## H-terminated Ge(110) except at the reaction site, reaction Br* + H* → HBr(g) (recombinative desorption) at two top atoms that face each other across a trough (Ge-Br and Ge-H), 1.36 nm² surface cell
RPBE//r2SCAN+rVV10 results
remark: not checked against measurements
reaction energy including product desorption: 1.89 eV
reaction energy, final state = products on the surface before desorption: 1.93 eV
desorption energy of the gaseous product: -0.04 eV